Simulation summary

crystal, space group, case, method, remark, electron affinity χ [eV]
molybdenum(IV) oxide (MoO₂), -, "(111) thin film, about 8 Å thick", PBEsol, -, 4.52
Na3Sr2CaSb2Bi, Amm2, "(010) surface, 7.0 Å film", HSE06, -, 2.45
BiMgS₂Br, -, "(100) thin film, about 13 Å thick (on the ordered crystal's own axes), with In for the outermost Bi", r2SCAN, -, 3.62
Bi₃PS₃ (0 1 0), P2₁/m, 10.2 Å film, PBEsol, -, 4.55
Sc₂KRbAs₂O (1 0 0), I4mm, 4.3 Å film, PBEsol, -, 1.53
InTl₄Br₅ (1 0 0), I4/m, 20.7 Å film, r2SCAN+rVV10, -, 3.02
Ag2HgGeSe4, I-42m, "(100) surface, 8.8 Å film", HSE06, -, 5.12
CmCl3, P63/m, "(10-10) surface, 6.4 Å film", HSE12, -, 2.90
Rb2TeCl6, I4/m, "(101) surface, 17.7 Å film", HSE06, -, 3.11
ordered In₀.₅Al₀.₅P₀.₅Sb₀.₅ (0 1 0), Cc, 12.7 Å film, r2SCAN, -, 3.94
Hg₂MgTe₃ (0 1 0), Cc, 6.9 Å film, HISS, -, 3.57
Ba₂HgSbBi (1 0 0), Cmc2₁, 7.4 Å film, WC, -, 2.99
SnTiZrS₆, -, freestanding sheet, HISS, -, 5.64
ordered Cd₀.₈Zn₀.₂S₀.₂Te₀.₈ (1 0 0), Imm2, 8.9 Å film, r2SCAN, "doubtful: the cells may differ in a second way, such as a distortion that only some of them made, so their differences needn't come from the stated change", 3.74
Ga₄NP₂As (112̄0), P3m1, 9.3 Å film, HSE06, "doubtful: the cells may differ in a second way, such as a distortion that only some of them made, so their differences needn't come from the stated change", 3.58
ScSeS (0 0 1), C2/m, 15.1 Å film, r2SCAN+SOC, -, 4.34
CdBa₂B₂O₆, -, "(100) thin film, about 8 Å thick, with Pb for the outermost Ba", r2SCAN, -, 2.73
Ag₃PTe₄ (1 0 0), Pmn2₁, 4.3 Å film, r2SCAN, -, 4.16
strontium trisulfide (SrS₃), -, "(100) thin film, about 13 Å thick", LDA, -, 4.23
BaCu2S2, Pnma, "(001) surface, 5.1 Å film", LDA, -, 3.18
BiYO₃ (101̄1), R3̄, 9.8 Å film, PBEsol, -, 3.00
GaSn₂CuO₄ (1 0 0), C2/m, 11.3 Å film, mBEEF, -, 3.35
CsCuF3, P4/mbm, "(101) surface, 11.7 Å film", r2SCAN+D3(BJ), -, 5.11
Sb₆S₂Te₇ (1 1 0), C2/m, 8.2 Å film, r2SCAN, -, 4.45